{"compound": "Na2CdSiS3Te", "space_group": "Cm, monoclinic", "method": "r²SCAN", "lowest optical phonon at the zone centre (negative if imaginary) [cm⁻¹]": 53.16}